DFT results

We ran HSE06 hybrid DFT on TiTl2Br6 (C2/m) and found that its E_form is -1.2 eV per atom.
When Co3BeTa2 (R-3m) is calculated with DFT-LDA (remark: doubtful: it includes the strain energy of another functional's geometry), the E_form is -0.3 eV per atom.
We ran DFT-LDA on CrW3 (Cmmm) (remark: doubtful: it includes the strain energy of another functional's geometry) and found that its E_form is 0.1 eV per atom.
We ran rVV10 on Li2H6PtO6 (P-3) and found that its E_form is -1.2 eV per atom.
We ran DFT-LDA on ZnPb3O4 (Pmm2) (remark: doubtful: it includes the strain energy of another functional's geometry) and found that its E_form is -1.3 eV per atom.
We ran PET-OMat-S (machine-learned potential) on Al3Pt4La (R-3m) and found that its E_form is -1.1 eV per atom.
When W5Nb3 (Im-3m) is calculated with PET-MAD-S 1.6 (machine-learned potential), the E_form is 0.0 eV per atom.
We ran rVV10 on Ga2SeTe2 (R-3m) and found that its E_form is -0.2 eV per atom.
When N2Se3O2 (C2/c) is calculated with DFT (PBEsol) (remark: doubtful: it includes the strain energy of another functional's geometry), the E_form is 0.2 eV per atom.
When Al2Ga2N3Sb (Cm) is calculated with rSCAN (remark: doubtful: it includes the strain energy of another functional's geometry), the E_form is -0.4 eV per atom.
We ran HSE06+D3(BJ) on Sb2SSeTe (P2_1/m) and found that its E_form is -0.2 eV per atom.
We ran optB88-vdW on Sn2AlPtBa (Imm2) and found that its E_form is -0.7 eV per atom.
When KNaNb2O6 (Pm) is calculated with r2SCAN meta-GGA, the E_form is -2.7 eV per atom.
When ordered BaS0.2Se0.8 (Immm) is calculated with DFT (PBEsol), the E_form is -2.1 eV per atom.
We ran r2SCAN+rVV10 on GeGaAsS (P3m1) (remark: doubtful: it includes the strain energy of another functional's geometry) and found that its E_form is -0.4 eV per atom.
When Al4La (I4/mmm) is calculated with MS1, the E_form is -0.2 eV per atom. In the lab, Al4La (β') shows a formation enthalpy of -176 kJ/mol.
We ran MACE-MPA-0 (machine-learned potential) on Pt2AgCu3 (P4/mmm) and found that its E_form is -0.1 eV per atom.
When Ba4ZnAu (P4/mmm) is calculated with DFT (PBEsol), the E_form is -0.2 eV per atom.
When ordered Sc0.5In0.5N (R-3m) is calculated with BLYP, the E_form is -0.7 eV per atom.
We ran rVV10 on BSF (P2_1/m) and found that its E_form is -1.5 eV per atom.
We ran MACE-MPA-0 (machine-learned potential) on GaNiLu (P-6m2) and found that its E_form is -0.6 eV per atom.
When Zr2NbAuN (P4/mmm) is calculated with DFT (PBEsol), the E_form is -1.0 eV per atom.
We ran MS1 on VMoSi2 (Pmm2) and found that its E_form is -0.2 eV per atom.
We ran PET-MAD-S 1.6+D3(BJ) (machine-learned potential) on ordered CsK0.5Rb0.5Se0.75S0.25 (Fmm2) and found that its E_form is -1.3 eV per atom.